Calculated properties

According to r2SCAN+rVV10, Si0.5Ge0.5(100)-(2×1), with one H on each dimer atom, after adsorbing 13.1 O per nm² (1.23 nm² cell) (remark: a rebuilt layer, which a real surface needn't reach; one random arrangement of the alloy; this method missed its lab check on level shifts) has a shift of the vacuum level from the unmodified surface (against the potential deep in the slab) of 0.24 eV.
According to RPBE//r2SCAN+rVV10, AlN(10-10), with one OH on each top Al and one H on each top N, after adsorbing 4.3 HF per nm² (0.93 nm^2 surface supercell) (remark: a rebuilt layer, which a real surface needn't reach; the starting surface has a lower form) has a shift of the vacuum level from the unmodified surface (against the potential deep in the slab) of -1.25 eV.
At the r2SCAN+rVV10 level, restructured clean β-Si3N4(0001) after N-to-Cl exchange of 4.0 N nm⁻² at 3 Cl per N removed (1.50 nm^2 surface supercell) (remark: a rebuilt layer, which a real surface needn't reach) shows a shift of the vacuum level from the unmodified surface (against the potential deep in the slab) of 0.81 eV.
According to RPBE//r2SCAN+rVV10, HfO2 (amorphous, initially bare) after HCl adsorption to a surface coverage of 0.8 per square nanometer (1.20 nm^2 surface supercell) (remark: one patch of a glass that a learned potential made) has a shift of the vacuum level from the unmodified surface (against the potential deep in the slab) of 0.09 eV.
At the rev-vdW-DF2//r2SCAN+rVV10 level, Al2O3 (amorphous, initially bare) after HF adsorption to a surface coverage of 7.2 per square nanometer (1.11 nm^2 surface supercell) (remark: a rebuilt layer, which a real surface needn't reach; one patch of a glass that a learned potential made) shows a shift of the vacuum level from the unmodified surface (against the potential deep in the slab) of 0.51 eV.
At the RPBE//r2SCAN+rVV10 level, a rutile-type TiO2(110) slab with 7.8 HBr per nm² adsorbed on its originally bare surface (1.15 nm^2 surface supercell) (remark: sensitive to the slab's thickness) shows a shift of the vacuum level from the unmodified surface (against the potential deep in the slab) of 1.14 eV.
According to RPBE//r2SCAN+rVV10, partially Br-substituted Si(110):H (one H per top Si atom, 0.8 H nm⁻² exchanged for Br) (1.25 nm^2 surface supercell) (remark: r2SCAN+rVV10 missed its lab check on level shifts) has a shift of the vacuum level from the unmodified surface (against the potential deep in the slab) of 0.16 eV.
At the r2SCAN+rVV10 level, In2O3(111) (bixbyite phase, fluorinated, 3.4 μ-F/nm²) + 2.3 adsorbed HF/nm² (1.78 nm^2 surface supercell) (remark: a rebuilt layer, which a real surface needn't reach) shows a shift of the vacuum level from the unmodified surface (against the potential deep in the slab) of 0.21 eV.
According to r2SCAN+rVV10, the F-capped α-cristobalite SiO2 (101) facet (4.9 F per nm² before adsorption) loaded with 3.7 adsorbed HF per nm² (1.63 nm^2 surface supercell) (remark: a rebuilt layer, which a real surface needn't reach) has a shift of the vacuum level from the unmodified surface (against the potential deep in the slab) of 0.18 eV.
According to rev-vdW-DF2//r2SCAN+rVV10, hydroxylated β-Ga2O3(010), with 5.8 terminal OH and 5.8 bridging OH per nm², after replacing 0.7 OH per nm² by Br (1.37 nm² cell) has a shift of the vacuum level from the unmodified surface (against the potential deep in the slab) of 0.31 eV.
At the rev-vdW-DF2//r2SCAN+rVV10 level, germanium (100) surface, initially bare with p(2×2) buckled dimers, after adsorption of 4.7 × 10¹⁴ HCl molecules/cm² (1.28 nm^2 surface supercell) (remark: a rebuilt layer, which a real surface needn't reach; r2SCAN+rVV10 missed its lab check on level shifts) shows a shift of the vacuum level from the unmodified surface (against the potential deep in the slab) of 1.06 eV.